Simulation summary

compound; symmetry; system; functional; remark; result
monoclinic SSb4Se4Te; P2/m, #10; -0.5% biaxial strain in the (001) plane; HSE06+D3(BJ); -; V/N 26 Å3/atom
CsCl-type CoSi; -; -1.5% biaxial strain in the (001) plane; rSCAN; -; total magnetic moment per atom 0.4 μB per atom
orthorhombic Cd4S2SeTe; Amm2, #38; -; r²SCAN0; -; computed E_g (direct) 2.152 eV
tetragonal Ag2EuSi2; I4/mmm, #139; -; PET-OMat-S (machine-learned potential); -; ΔH_f -0.4 eV/atom
GdPt5Al2; I4/mmm; -; r²SCAN; -; softest optical mode frequency at q = 0 (negative if unstable) 71.99 cm-1
trigonal Ga2LaMgNi2; P-3m1, #164; at 3 GPa; PBEsol; -; V/N 17 Å3/atom
orthorhombic S2Si; Ibam, #72; -3% uniaxial strain along [100]; HSE06+D3; -; softest optical mode frequency at q = 0 (negative if unstable) 71.30 cm-1
monoclinic BrI3Mg2; Pm, #6; -; MACE-MPA-0+D3(BJ) (machine-learned potential); -; "G_VRH 9.46 GPa; aggregate Young's modulus Y (VRH) 23.95 GPa; Hill-averaged Poisson ratio 0.266"
CuPt4; I4/m; -0.8% biaxial strain in the (001) plane; r²SCAN; without LO-TO splitting; top zone-centre optical mode 185 cm-1
trigonal C4HfSn2Ti; P3m1, #156; -1% biaxial strain in the (11-20) plane; DD-RSH-CAM+SOC; -; computed E_g (direct) 2.037 eV
hexagonal La2O3; P-3m1; +1.2% shear strain between [0001] and [11-20]; r²SCAN; -; "energy difference ΔE with respect to the unstrained lattice 0.457 meV/atom; shear component of the stress tensor 0.761 GPa"
trigonal Mn2Sb2Sr; P-3m1, #164; -; PET-OMat-S (machine-learned potential); "not the ground state; doubtful: it relaxed to a cell whose proportions differ from the given one's by over 8%"; V/N 29 Å3/atom